{"compound": "platinum tin sulfide (PtSn3S8)", "space_group": "R-3m", "method": "GAM", "E_f [eV atom⁻¹]": -0.22}
{"compound": "NiAu4Ag", "space_group": "P4/mmm", "method": "MACE-MPA-0 (machine-learned potential)", "E_f [eV atom⁻¹]": 0.01}
{"compound": "intermetallic TiNbNi", "space_group": "I4mm", "method": "AM05", "E_f [eV atom⁻¹]": -0.18}
{"compound": "intermetallic CaZnAl", "space_group": "P4/nmm", "method": "PBEsol", "E_f [eV atom⁻¹]": -0.25}
{"compound": "MgSrNF", "space_group": "R3m", "method": "MS0", "E_f [eV atom⁻¹]": -1.71}
{"compound": "BaCdAu2Ga", "space_group": "I-4m2", "method": "PBEsol", "E_f [eV atom⁻¹]": -0.51}
{"compound": "Ga5AlAs4Bi2", "space_group": "P3m1", "method": "r2SCAN", "E_f [eV atom⁻¹]": -0.25}
{"compound": "barium arsenide (BaAs2)", "space_group": "C2/c", "method": "LDA", "remark": "doubtful: it includes the strain energy of another functional's geometry", "E_f [eV atom⁻¹]": -0.79}
{"compound": "Sn3Ge2Pb7", "space_group": "Cm", "method": "r²SCAN+rVV10", "remark": "doubtful: it includes the strain energy of another functional's geometry", "E_f [eV atom⁻¹]": 0.22}
{"compound": "CdSnAsSb", "space_group": "Cc", "method": "optB88-vdW", "E_f [eV atom⁻¹]": -0.06}
{"compound": "HfPdGeSi", "space_group": "Pmn21", "method": "HSE06", "E_f [eV atom⁻¹]": -0.48}
{"compound": "hafnium molybdenum indium nitride (HfMoInN)", "space_group": "P-3m1", "method": "mBEEF", "E_f [eV atom⁻¹]": -0.54}
{"compound": "In3AlGa2Sb6", "space_group": "P31m", "method": "PBEsol", "E_f [eV atom⁻¹]": -0.07}
{"compound": "Ga2Al2BAs5", "space_group": "R3m", "method": "r2SCAN", "E_f [eV atom⁻¹]": -0.32}
{"compound": "intermetallic Mg2La3Sn", "space_group": "Cmmm", "method": "PET-OMat-S (machine-learned potential)", "E_f [eV atom⁻¹]": -0.35}
{"compound": "intermetallic CrCu3", "space_group": "Pm-3m", "method": "OFR2", "E_f [eV atom⁻¹]": 0.21}
{"compound": "aluminum gallium titanium oxide (AlGa3TiO8)", "space_group": "Cm", "method": "SevenNet-0 (machine-learned potential)", "E_f [eV atom⁻¹]": -2.38}
{"compound": "zirconium molybdenum carbide (ZrMo2C)", "space_group": "Cmmm", "method": "LDA", "remark": "doubtful: it includes the strain energy of another functional's geometry", "E_f [eV atom⁻¹]": -0.22}
{"compound": "In4BP3Sb2", "space_group": "Cm", "method": "r2SCAN", "E_f [eV atom⁻¹]": -0.15}
{"compound": "HfVN2", "space_group": "P-6", "method": "PET-MAD-S 1.6 (machine-learned potential)", "E_f [eV atom⁻¹]": -1.41}
{"compound": "titanium palladium germanide (TiPdGe)", "space_group": "P63/mmc", "method": "PET-OMAD-S (machine-learned potential)", "E_f [eV atom⁻¹]": -0.70}
{"compound": "BaCaPBr", "space_group": "R3m", "method": "PET-OMat-S+D3(BJ) (machine-learned potential)", "E_f [eV atom⁻¹]": -1.68}
{"compound": "cesium lithium mercury telluride (CsLiHgTe2)", "space_group": "Cmme", "method": "r2SCAN", "E_f [eV atom⁻¹]": -0.91}
{"compound": "zirconium lead oxide (ZrPbO4)", "space_group": "I41md", "method": "HSE06", "E_f [eV atom⁻¹]": -2.11}